DFT results

formula	symmetry	theory	density of electronic states g(E) within roughly 0.2 eV on either side of the Fermi level [states/eV per atom]
intermetallic TiAu4	C2/m, #12	LDA	0.486